Crystal; Space group; Theory; avg. NN distance at the Sn site (4 neighbors) [Å]
GeSn2N4; #11; DFT-LDA; 2.004